1. Se-Ge-Sb-S glass (31 at.% Ge, 30 at.% Sb and 5 at.% S, balance Se): r²SCAN+rVV10 (remark: a learned potential made the glass) mass density (ρ) 5.13 g/cm³
2. Te-Sb-Ga glass (12 at.% Sb and 9 at.% Ga, balance Te): a learned potential mass density (ρ) 5.801 g/cm³, number density 28.707 atoms/nm³, average coordination number Z 2.806
3. niobium gallium silicon oxide glass (Nb0.78Ga0.15Si0.07O2.315): r²SCAN+rVV10 (remark: a learned potential made the glass) mass density (ρ) 4.22 g/cm³
4. non-crystalline W-Y-Pd-Al (20 at.% Y, 17 at.% Pd and 12 at.% Al, balance W): r2SCAN (remark: a learned potential made the glass; the alloy has partly unmixed) mass density (ρ) 11.7 g/cm³
5. zinc hafnium magnesium oxide glass (Hf/(Zn+Hf+Mg) = 0.25, Mg/(Zn+Hf+Mg) = 0.25): r²SCAN+rVV10 (remark: a learned potential made the glass) mass density (ρ) 6.25 g/cm³
6. Te-Ag-Sb glass (11 at.% Ag and 9 at.% Sb, balance Te): r²SCAN+rVV10 (remark: a learned potential made the glass) mass density (ρ) 6.212 g/cm³, Young's modulus 24.129 GPa, average atomic coordination 2.963, mean bond length ⟨d⟩ 2.876 Å, energy of formation from the elements 0.068 eV/atom
7. amorphous Co73B15Ga12: r2SCAN (remark: a learned potential made the glass) mass density (ρ) 8.41 g/cm³
8. SiAlON glass (34.2 at.% Si, 7.5 at.% Al, 15.7 at.% O and 42.6 at.% N): r²SCAN+rVV10 (remark: a learned potential made the glass) mass density (ρ) 2.93 g/cm³
9. amorphous Ti62Ta26Al6Zr6 oxide: r²SCAN+rVV10 (remark: a learned potential made the glass) mass density (ρ) 5.178 g/cm³, Young's modulus 117.328 GPa, mean coordination of the cations 5.602, mean bond length ⟨d⟩ 1.951 Å, energy of formation from the elements -3.224 eV/atom
10. lanthanum hafnium aluminum oxide glass (Hf/(La+Hf+Al) = 0.32, Al/(La+Hf+Al) = 0.29): r²SCAN+rVV10 (remark: a learned potential made the glass) mass density (ρ) 6.55 g/cm³
11. Ge-S-Te-Ga glass (23 at.% S, 23 at.% Te and 14 at.% Ga, balance Ge): a learned potential mass density (ρ) 4.603 g/cm³, number density 36.696 atoms/nm³, average coordination number Z 3.252
12. Te-Se-Ge glass (35 at.% Se and 27 at.% Ge, balance Te): r²SCAN+rVV10 (remark: a learned potential made the glass) mass density (ρ) 4.88 g/cm³